compound, space group, system, method, remark, result
cadmium-doped GaAlAs2 (P-4m2) with [Cd_Ga] = 1.4×10²¹ cm⁻³ (12.5% of that sublattice), -, "ordered alloy, periodic array of neutral dopants, at the undoped r2SCAN lattice, no spin-orbit coupling", DFT-r2SCAN, not checked against measurements, shift of the valence band edge on doping (aligned at the host's cores) 0.172 eV; spectral weight kept by the valence band edge 89 %; share of the valence band edge on Cd 5.1 %; shift of the conduction band edge on doping (aligned at the host's cores) 0.200 eV; spectral weight kept by the conduction band edge 90 %; share of the conduction band edge on Cd 2.7 %
"sphalerite-structure AlN:(Sr,Zr) with 12.5 at.% Sr and 12.5 at.% Zr relative to all cations", -, "stress-free, one quasi-random Al36Sr6Zr6N48 cell", r2SCAN+rVV10, -, effective coordination number of N 3.5; mean bond length of N 1.935 Å
initially adsorbate-free 4H-SiC(11-20) bearing 14.9 adsorbed HF per nm², -, 1.07 nm² cell, r2SCAN+rVV10, "a rebuilt layer, which a real surface needn't reach", mean Bader charge before the modification (lifted surface Si bonded to 2 F of the added atoms) 2.74 e; mean Bader charge after the modification (lifted surface Si bonded to 2 F of the added atoms) 3.16 e
Hf(cyclo[C(CH2)CHCHCHCH])(CH3O)(MeCp)(CH3) adsorbed on Si-terminated HfSi(210) (axes b < c < a), -, -, rev-vdW-DF2, "an adsorbate's ring lies on the surface, and has nearly left its metal", longest C-C bond length within the adsorbate 1.50 Å; Hf-O bond length within the adsorbate 2.20 Å; C-O bond length within the adsorbate 1.43 Å
polar orthorhombic (Pca21) Hf0.5Zr0.5O2 with Tm on 6.25% of the cation sites and compensating vacancies on 1.56% of the O sites, -, "stress-free, one quasi-random Hf15Zr15Tm2O63 cell, single domain, axis 1 the long one and 3 along the polarization as counted from fluorite", DFT-PBEsol, not checked against measurements, "piezoelectric constant d33 -2.1 pm/V; piezoelectric constant d31 -1.6 pm/V; piezoelectric constant d32 -2.6 pm/V; piezoelectric constant d15 -2.3 pm/V; piezoelectric constant d24 8.6 pm/V; piezoelectric constant d33,f of a clamped film (along c) -3.54 pm/V"
amorphous In-Ga-Zn-O (In:Ga:Zn = 3:2:1), -, "Zn atom (bonded to 5 O; 2.98 Å from the defect) at an O vacancy (charge +2; the missing O was bonded to 2 In, 1 Ga and 1 Zn; nearest metals In at 2.4 Å, In at 2.5 Å, Ga at 2.6 Å, Zn at 2.9 Å and Zn at 3.0 Å)", DFT-r2SCAN, "not checked against measurements; a learned potential made the glass; without the cell's charged background, about 0.2 eV higher per unit of positive charge; with the core hole its sign may differ", initial-state Zn 1s binding-energy shift (relative to its element's mean in the defect-free film) -0.06 eV; initial-state Zn 1s binding-energy shift (relative to the same atom without the defect) -0.07 eV
a free-standing (0001) film of 7 cation layers cut from wurtzite (P63mc) GaN, -, "2×2 cell, with 3 × (OH⁻ added on the positive face and H⁺ added on the negative face) per 35 Å² cell", r2SCAN+rVV10, not checked against measurements, surface stress along the cell's 6.37 Å edge (positive if tensile) 1.91 N/m; surface stress perpendicular to the cell's 6.37 Å edge (positive if tensile) 1.34 N/m; magnitude of the shear surface stress along the cell's 6.37 Å edge 0.01 N/m
gaseous SO2Cl2, -, name: sulfuryl chloride, binary-encounter-Bethe (BEB) theory on Hartree-Fock orbitals with an ωB97M-V threshold, not checked against measurements, "electron-impact ionization rate coefficient (Maxwellian electrons, kT = 2 eV) 6.2e-17 m³/s; electron-impact ionization rate coefficient (Maxwellian electrons, kT = 3 eV) 8.2e-16 m³/s"
a-Si3N4 with NH2 and NH surface densities of 4.3 and 4.3 nm⁻², -, "band of the symmetric N-H stretch of weakly hydrogen-bonded NH2 bonded to Si (one mode per cell) at the reacting site after the step N-H* + SiMe3(NMe2) → N-SiMe3* + HNMe2, 1.2 nm² cell", rev-vdW-DF2, "one small patch, and a learned potential made the glass; the product may have lower forms", mean length of the stretching bonds 1.028 Å
reaction MoCp(CO)2(NO)* → Mo(CO)2(NO)* + (Cp)* on Mo(321) precovered with 10.8 O per nm², -, 1.67 nm² cell, harmonic transition-state theory on rev-vdW-DF2, "this method missed its lab check on clean surfaces' barriers; the surface itself rearranges; the layer rearranges into a higher form than its reference, and a lower one may exist; only an estimate, as no saddle converged; may be too fast, as any rise to the separated fragments isn't counted", "log10 of the forward rate constant in s⁻¹ (200 °C) -13.3; log10 of the forward rate constant in s⁻¹ (300 °C) -8.6; log10 of the forward rate constant in s⁻¹ (400 °C) -5.2; log10 of the reaction probability per collision from the gas (300 °C, if the layer doesn't block it) -3.1"
near-surface outward diffusion of atomic N in the Sc-terminated ScSi(010) slab, -, "axes c < a < b, the most weakly bound atom of an adsorbed layer of 10.3 N atoms/nm² (6 per cell), with the others left on the surface, from its most stable site 2.15 to 4.3 Å deep to that up to 2.15 Å deep", r2SCAN+rVV10 + harmonic transition-state theory on rescaled rev-vdW-DF2 geometries and vibrations, not checked against measurements; a host atom moved far off its site, log10 of the rate constant in s⁻¹ (200 °C) -1.1; log10 of the rate constant in s⁻¹ (300 °C) 1.3; log10 of the rate constant in s⁻¹ (400 °C) 3.0
reaction H2* → 2 H* on Si-terminated Mo3Si(110) precovered with 17.7 H per nm², -, 1.35 nm² cell, rev-vdW-DF2, "this method missed its lab check on clean surfaces' barriers; an adsorbed state may be short-lived; the layer rearranges into a higher form than its reference, and a lower one may exist; the search may have missed a lower arrangement of the layer", activation barrier from the adsorbed reactant 0.55 eV
amorphous indium-gallium oxide (2:1 In:Ga), -, "Ga atom (neighbours O at 1.81, 1.87, 1.88 and 1.94 Å; nearest metal Ga at 2.89 Å; 2.6 Å from the defect) at an O vacancy (charge +2; the missing O was bonded to 2 In and 1 Ga; nearest metals Ga at 2.6 Å, In at 2.6 Å, In at 2.8 Å, In at 3.2 Å and In at 3.4 Å)", DFT-r2SCAN, such values missed their lab check; a learned potential made the glass; includes a lasting rearrangement of the glass, quadrupole coupling C_Q of ⁷¹Ga 33.2 MHz; field-gradient asymmetry η 0.27
α-cristobalite SiO2(101) surface with 4.9 single silanol groups per nm², -, "band of the Si-O stretch of OH bonded to Si (the higher in wavenumber of 2 such; one mode per cell) at the reacting site after the step O-H* + Hf(MeCp)2Me(OMe) → O-Hf(MeCp)Me(OMe)* + MeCpH, 1.6 nm² cell", r2SCAN+rVV10, not checked against measurements; the product may have lower forms, "infrared intensity (per cell, field normal to the surface) 66 km/mol"
vapor-phase ligand metathesis of InH2F with SiH4 giving InH3 and SiH3F, -, -, transition-state theory with Eckart tunneling on PW6B95-D3(BJ)//ωB97X-D3(BJ), "not checked against measurements; overstated, as the saddle lies below the reactants", "log10 of the rate constant in cm³ molecule⁻¹ s⁻¹ (100 °C, high-pressure limit) -13.4; log10 of the rate constant in cm³ molecule⁻¹ s⁻¹ (200 °C, high-pressure limit) -13.2; log10 of the rate constant in cm³ molecule⁻¹ s⁻¹ (300 °C, high-pressure limit) -13.1; log10 of the rate constant in cm³ molecule⁻¹ s⁻¹ (400 °C, high-pressure limit) -12.9"
MgO, Fm-3m, "vanadium (V, which isn't a vacancy) on Mg's site, in its lowest form at each charge", DFT-HSE06, the supercell may bias an open shell's anisotropy; not checked against measurements, "slope of the formation energy with tensile biaxial strain in the (001) plane (charge +1, Fermi level at the valence band top) -4 meV/%; slope of the formation energy with tensile strain under uniaxial stress along [110] (charge +1, Fermi level at the valence band top) -2 meV/%"
interstitial Y in amorphous In2O3, -, "charge +3, mean over cells", r2SCAN+rVV10 on r2SCAN geometries, not checked against measurements; a learned potential made the glass, barrier to migrate 10 Å from its lowest site 3.67 eV
a single Ir adatom on monolayer 1T-HfS2, -, -, DFT-PBEsol, the same calculation in r2SCAN+rVV10 missed its lab check on metal adatoms, adsorption energy from the free atom (negative if bound) -6.152 eV
β-gallia, -, "zinc-for-gallium substitution paired with the hydrogen interstitial, on the Ga site with 4 O neighbours at a mean 1.84 Å, net spin 1 μB at charge +1 and 0 μB at charge 0", HSE06 + one-dimensional multiphonon theory, "the host also self-traps holes; from an extrapolated curve; such values missed their lab check badly, and real capture can be far faster", direct multiphonon capture cross-section at 300 K (hole capture at charge 0) 2.4e-15 cm²; direct multiphonon capture cross-section at 150 K (hole capture at charge 0) 3.1e-15 cm²; direct multiphonon capture cross-section at 450 K (hole capture at charge 0) 2.1e-15 cm²; direct multiphonon capture coefficient at 300 K (hole capture at charge 0) 1.5e-08 cm³/s; activation energy of the capture cross-section near 300 K (hole capture at charge 0) -0.01 eV
interstitial oxygen in amorphous indium gallium zinc oxide (In:Ga:Zn = 2:1:2), -, "mean over sites, Fermi level at the conduction band minimum, against ½O2", HSE06 (relaxed in HSE06), "a learned potential made the glass; not checked against measurements, and a related check on crystals missed", formation energy (charge -1) 0.52 eV; formation energy (charge -2) -0.74 eV
c-elemental silicon, -, "tellurium at a substitutional site paired with the carbon interstitial, net spin 1 μB at charge +1 and 0 μB at charge 0", DFT-r2SCAN, such energies were too low in their lab check, vertical emission energy if radiative (electron capture at charge +1) 0.34 eV; vertical photoionization energy (electron release from charge 0) 0.50 eV; vertical emission energy if radiative (hole capture at charge 0) 0.27 eV; vertical photoionization energy (hole release from charge +1) 0.43 eV
amorphous In-Zn oxide (In:Zn = 5:1), -, "In atom (bonded to 6 O; 3.77 Å from the defect) at an O vacancy (charge +2; the missing O was bonded to 4 In; nearest metals In at 2.4 Å, In at 2.4 Å, In at 2.5 Å, In at 2.6 Å and Zn at 3.7 Å)", DFT-r2SCAN, "such values missed their lab check, which had only other elements; a learned potential made the glass; the sign means little, as η is near 1", quadrupole coupling C_Q of ¹¹⁵In 223 MHz; field-gradient asymmetry η 0.98
alpha-aluminium oxide, -, "bismuth-for-aluminum substitution, charge -1, spin 1/2, about C3 symmetry, nucleus: Al with 6 O at 1.88 to 1.99 Å, 3.2 Å from the atom with the most spin", PBEsol on HSE06 geometries, -, quadrupole coupling eQVzz/h of ²⁷Al 2.01 MHz; net spin on the atom (in its Voronoi cell) 0.033 electrons
ordered Hf0.5Zr0.5O2, #7, "scandium-for-hafnium substitution paired with an oxygen vacancy, polar orthorhombic phase, Hf and Zr in alternate (001) planes, charge +1, on the O site with 2 Hf at 2.04 to 2.13 Å and 1 Zr at 2.17 Å, atom: Sc with 6 O at 2.07 to 2.26 Å, part of the defect", HSE06 ΔSCF on r2SCAN geometries, "such values missed their lab check, which had only other elements", core-level Sc 2p binding-energy shift (relative to Sc on Hf's site at charge -1) 0.36 eV